Calculated properties

We ran r2SCAN on Sr3GaN3 in P63/m and found that its bulk modulus is 67 GPa.